Within r2SCAN+rVV10, the (1-23) surface of AuPS4 (P-1) is found to have a surface energy γ of 0.13 J m-2. Within r²SCAN, Ir4W(0001) surface (R-3m) is found to have a surface energy γ of 2.00 J m-2. Within r2SCAN+rVV10, AsBi3Ga4(100) surface (P-43m) is found to have a surface energy γ of 0.64 J m-2. Within r2SCAN+rVV10, the (211) surface of In3GaSb4 (I-42m) is found to have a surface energy γ of 0.66 J m-2. Se3SnZr(103) surface (Pnma) was studied in r2SCAN+rVV10, where its surface energy γ equals 0.26 J m-2. The (131) surface of HgCd5O6 (C2/m) was studied in r²SCAN, where its surface energy γ equals 0.68 J m-2. Within r²SCAN, Ag7Cr8CuHf8S32(001) surface (Fmm2) (remark: may be polar) is found to have a surface energy γ of 0.67 J m-2. Ir13Mn4Nd2(0001) surface (R3m) was studied in r²SCAN, where its surface energy γ equals 2.13 J m-2. calcium orthogermanate(210) surface (Fd-3m) was studied in r²SCAN, where its surface energy γ equals 1.09 J m-2. The (110) surface of Pd6CuZn2 (P42/mnm) was studied in r²SCAN, where its surface energy γ equals 1.68 J m-2. The (111) surface of B20 CoGe (P213) was studied in r²SCAN, where its surface energy γ equals 1.42 J m-2. Within r²SCAN, Ho5Tl4(10-10) surface (P63/mcm) is found to have a surface energy γ of 1.02 J m-2.